Calculated properties

Compound & Case & Method & Remark & Result \\
\hline
clean ruthenium (0001) surface & tricarbonyl(trimethylenemethane)ruthenium adsorbed on a full inhibitor layer of trimethylamine (bound by NMe3 → C3H8N* + ½ H2; 3.2 per nm²), less one molecule per cell,, 1.57 nm² supercell & transition-state theory on rev-vdW-DF2//r²SCAN+rVV10 & not checked against measurements; it binds more strongly between the inhibitors; with estimated vibrations & activation energy of non-dissociative desorption at 250 °C (Arrhenius) 0.55 eV; log10 k$_{des}$ (k$_{des}$ in s⁻¹) for desorption of the intact molecule at 150 °C 11.0; log10 k$_{des}$ (k$_{des}$ in s⁻¹) for desorption of the intact molecule at 250 °C 12.3 \\
model SiOCH: methylated a-SiO$_2$, 2.8 Si-CH$_3$ nm⁻², 1.4 OH nm⁻² & butyltrihydroxysilane adsorbed, 1.45 nm² supercell & transition-state theory on r²SCAN+rVV10 & not checked against measurements; one patch of a glass that a learned potential made; the slab may have a lower form & activation energy of non-dissociative desorption at 250 °C (Arrhenius) 1.01 eV; log10 of the pre-exponential for desorption of the adsorbed molecule without reaction, in s⁻¹, at 250 °C 19.8; log10 k$_{des}$ (k$_{des}$ in s⁻¹) for desorption of the intact molecule at 150 °C 7.8; log10 k$_{des}$ (k$_{des}$ in s⁻¹) for desorption of the intact molecule at 250 °C 10.1; log10 k$_{des}$ (k$_{des}$ in s⁻¹) for desorption of the intact molecule at 350 °C 11.6; log10 k$_{des}$ (k$_{des}$ in s⁻¹) for desorption of the intact molecule at 450 °C 12.7 \\
TiN(111) covered by a complete O layer continuing the N sublattice, with H on one third of the O atoms & HfI4 adsorbed, 0.93 nm² supercell & transition-state theory on optB88-vdW//r²SCAN+rVV10 & not checked against measurements & activation energy of non-dissociative desorption at 250 °C (Arrhenius) 1.36 eV; log10 k$_{des}$ (k$_{des}$ in s⁻¹) for desorption of the intact molecule at 150 °C 1.8; log10 k$_{des}$ (k$_{des}$ in s⁻¹) for desorption of the intact molecule at 250 °C 4.9; log10 k$_{des}$ (k$_{des}$ in s⁻¹) for desorption of the intact molecule at 350 °C 7.0; log10 k$_{des}$ (k$_{des}$ in s⁻¹) for desorption of the intact molecule at 450 °C 8.5 \\
β-Si3N4(0001) with 6.0 OH and 6.0 NH per nm² & HfCl4 adsorbed, 1.50 nm² cell & transition-state theory on HSE06-D3(BJ)//r²SCAN+rVV10 & not checked against measurements; includes a surface proton's move; the slab has a lower form & activation energy of non-dissociative desorption at 250 °C (Arrhenius) 1.54 eV; log10 k$_{des}$ (k$_{des}$ in s⁻¹) for desorption of the intact molecule at 150 °C -1.1; log10 k$_{des}$ (k$_{des}$ in s⁻¹) for desorption of the intact molecule at 250 °C 2.4; log10 k$_{des}$ (k$_{des}$ in s⁻¹) for desorption of the intact molecule at 350 °C 4.8; log10 k$_{des}$ (k$_{des}$ in s⁻¹) for desorption of the intact molecule at 450 °C 6.5 \\
clean copper (111) surface & tricarbonyl(trimethylenemethane)ruthenium adsorbed on a full inhibitor layer of methanesulfonic acid (bound by MeSO3H → CH3SO3* + ½ H2; 5.4 per nm²), less one molecule per cell,, 1.48 nm² supercell & transition-state theory on r²SCAN+rVV10 & not checked against measurements; the reference layer relaxed to a lower form; with estimated vibrations & activation energy of non-dissociative desorption at 250 °C (Arrhenius) 0.52 eV; log10 of the pre-exponential for desorption of the adsorbed molecule without reaction, in s⁻¹, at 250 °C 17.6; log10 k$_{des}$ (k$_{des}$ in s⁻¹) for desorption of the intact molecule at 150 °C 11.4; log10 k$_{des}$ (k$_{des}$ in s⁻¹) for desorption of the intact molecule at 250 °C 12.6 \\
a-TiO$_2$ (4.1 OH/nm²) & (dimethylamino)trimethylsilane adsorbed, 1.46 nm² supercell & transition-state theory on HSE06-D3(BJ)//r²SCAN+rVV10 & not checked against measurements; one patch of a glass that a learned potential made & activation energy of non-dissociative desorption at 250 °C (Arrhenius) 1.14 eV; log10 k$_{des}$ (k$_{des}$ in s⁻¹) for desorption of the intact molecule at 150 °C 5.5; log10 k$_{des}$ (k$_{des}$ in s⁻¹) for desorption of the intact molecule at 250 °C 8.2; log10 k$_{des}$ (k$_{des}$ in s⁻¹) for desorption of the intact molecule at 350 °C 9.9; log10 k$_{des}$ (k$_{des}$ in s⁻¹) for desorption of the intact molecule at 450 °C 11.1 \\
a-WO$_3$ with 4.1 OH/nm² (W native oxide model) & dimethylbis(methylcyclopentadienyl)hafnium adsorbed, 1.46 nm² supercell & transition-state theory on HSE06-D3(BJ)//r²SCAN+rVV10 & not checked against measurements; one patch of a glass that a learned potential made & activation energy of non-dissociative desorption at 250 °C (Arrhenius) 0.83 eV; log10 k$_{des}$ (k$_{des}$ in s⁻¹) for desorption of the intact molecule at 150 °C 7.8; log10 k$_{des}$ (k$_{des}$ in s⁻¹) for desorption of the intact molecule at 250 °C 9.7; log10 k$_{des}$ (k$_{des}$ in s⁻¹) for desorption of the intact molecule at 350 °C 11.0; log10 k$_{des}$ (k$_{des}$ in s⁻¹) for desorption of the intact molecule at 450 °C 11.9 \\
amorphous MoO3 with 4.1 OH per nm² (a model of molybdenum's native oxide) & HfCl4 adsorbed on a full inhibitor layer of aniline (bound by aniline + OH* → C6H6N* + H2O; 2.7 per nm²), less one molecule per cell,, 1.46 nm² cell & transition-state theory on HSE06-D3(BJ)//r²SCAN+rVV10 & not checked against measurements; one patch of a glass that a learned potential made; with estimated vibrations & activation energy of non-dissociative desorption at 250 °C (Arrhenius) 1.17 eV; log10 k$_{des}$ (k$_{des}$ in s⁻¹) for desorption of the intact molecule at 150 °C 3.8; log10 k$_{des}$ (k$_{des}$ in s⁻¹) for desorption of the intact molecule at 250 °C 6.5; log10 k$_{des}$ (k$_{des}$ in s⁻¹) for desorption of the intact molecule at 350 °C 8.3 \\
clean tungsten (110) surface & tricarbonyl(trimethylenemethane)ruthenium adsorbed on a full inhibitor layer of acetylacetone (enol) (bound by Hacac → C5H7O2* + ½ H2; 2.7 per nm²), less one molecule per cell,, 1.48 nm² supercell & transition-state theory on optB88-vdW//r²SCAN+rVV10 & not checked against measurements; with estimated vibrations & activation energy of non-dissociative desorption at 250 °C (Arrhenius) 4.26 eV; log10 k$_{des}$ (k$_{des}$ in s⁻¹) for desorption of the intact molecule at 150 °C -30.5; log10 k$_{des}$ (k$_{des}$ in s⁻¹) for desorption of the intact molecule at 250 °C -20.7; log10 k$_{des}$ (k$_{des}$ in s⁻¹) for desorption of the intact molecule at 350 °C -14.2 \\
a-HfO$_2$ (6.7 OH/nm²) & (cyclopentadienyl)tris(dimethylamido)hafnium adsorbed on a full inhibitor layer of aniline (bound by aniline + OH* → C6H6N* + H2O; 4.2 per nm²), less one molecule per cell,, 1.19 nm² supercell & transition-state theory on ωB97M-V//r²SCAN+rVV10 & not checked against measurements; one patch of a glass that a learned potential made; with estimated vibrations & activation energy of non-dissociative desorption at 250 °C (Arrhenius) 0.83 eV; log10 k$_{des}$ (k$_{des}$ in s⁻¹) for desorption of the intact molecule at 150 °C 9.3; log10 k$_{des}$ (k$_{des}$ in s⁻¹) for desorption of the intact molecule at 250 °C 11.2; log10 k$_{des}$ (k$_{des}$ in s⁻¹) for desorption of the intact molecule at 350 °C 12.4 \\
a-Al$_2$O$_3$ (7.2 OH/nm²) & isopropoxodimethylaluminium adsorbed on a full inhibitor layer of (dimethylamino)trimethylsilane (bound by SiMe3(NMe2) + H* → SiC3H9* + C2H7N; 2.7 per nm²), less one molecule per cell,, 1.11 nm² supercell & transition-state theory on ωB97M-V//r²SCAN+rVV10 & not checked against measurements; one patch of a glass that a learned potential made; the slab has a lower form; with estimated vibrations & activation energy of non-dissociative desorption at 250 °C (Arrhenius) 2.28 eV; log10 k$_{des}$ (k$_{des}$ in s⁻¹) for desorption of the intact molecule at 150 °C -6.5; log10 k$_{des}$ (k$_{des}$ in s⁻¹) for desorption of the intact molecule at 250 °C -1.3; log10 k$_{des}$ (k$_{des}$ in s⁻¹) for desorption of the intact molecule at 350 °C 2.2 \\
clean molybdenum (110) surface & MoO2Cl2 adsorbed on a full inhibitor layer of trichloro(propyl)silane (bound by Si(nPr)Cl3 → SiC3H7* + 3 Cl*; 2.0 per nm²), less one molecule per cell,, 1.54 nm² supercell & transition-state theory on rev-vdW-DF2//r²SCAN+rVV10 & not checked against measurements; the inhibitors move aside, over an unknown barrier; the reference layer relaxed to a lower form; with estimated vibrations & activation energy of non-dissociative desorption at 400 °C (Arrhenius) 3.59 eV; log10 k$_{des}$ (k$_{des}$ in s⁻¹) for desorption of the intact molecule at 250 °C -16.5; log10 k$_{des}$ (k$_{des}$ in s⁻¹) for desorption of the intact molecule at 400 °C -8.7; log10 k$_{des}$ (k$_{des}$ in s⁻¹) for desorption of the intact molecule at 550 °C -3.8 \\
bare C54 TiSi$_2$(001) surface & MoCl5 adsorbed on a full inhibitor layer of butanal (bound by butanal → C4H7O* + H*; 3.8 per nm²), less one molecule per cell,, 1.57 nm² supercell & transition-state theory on r²SCAN+rVV10 & not checked against measurements; a better pose may have been missed; the slab has a lower form; with estimated vibrations & activation energy of non-dissociative desorption at 400 °C (Arrhenius) 2.01 eV; log10 of the pre-exponential for desorption of the adsorbed molecule without reaction, in s⁻¹, at 400 °C 19.4; log10 k$_{des}$ (k$_{des}$ in s⁻¹) for desorption of the intact molecule at 250 °C 0.0; log10 k$_{des}$ (k$_{des}$ in s⁻¹) for desorption of the intact molecule at 400 °C 4.3; log10 k$_{des}$ (k$_{des}$ in s⁻¹) for desorption of the intact molecule at 550 °C 7.0 \\
clean platinum (111) surface & MoO2Cl2 adsorbed on a full inhibitor layer of (dimethylamino)trimethylsilane (bound by SiMe3(NMe2) → SiC5H14N* + ½ H2; 1.8 per nm²), less one molecule per cell,, 1.67 nm² supercell & transition-state theory on r²SCAN+rVV10 & not checked against measurements; with estimated vibrations & activation energy of non-dissociative desorption at 400 °C (Arrhenius) 1.57 eV; log10 of the pre-exponential for desorption of the adsorbed molecule without reaction, in s⁻¹, at 400 °C 17.4; log10 k$_{des}$ (k$_{des}$ in s⁻¹) for desorption of the intact molecule at 250 °C 2.3; log10 k$_{des}$ (k$_{des}$ in s⁻¹) for desorption of the intact molecule at 400 °C 5.6; log10 k$_{des}$ (k$_{des}$ in s⁻¹) for desorption of the intact molecule at 550 °C 7.8 \\
hydroxylated monoclinic ZrO2(-111), with 4.5 bridging OH per nm² & (1-ethyl-1,4-cyclohexadiene)(ethylbenzene)ruthenium adsorbed, 1.33 nm² cell & transition-state theory on ωB97M-V//r²SCAN+rVV10 & not checked against measurements & activation energy of non-dissociative desorption at 250 °C (Arrhenius) 1.13 eV; log10 k$_{des}$ (k$_{des}$ in s⁻¹) for desorption of the intact molecule at 150 °C 4.8; log10 k$_{des}$ (k$_{des}$ in s⁻¹) for desorption of the intact molecule at 250 °C 7.4; log10 k$_{des}$ (k$_{des}$ in s⁻¹) for desorption of the intact molecule at 350 °C 9.1; log10 k$_{des}$ (k$_{des}$ in s⁻¹) for desorption of the intact molecule at 450 °C 10.3 \\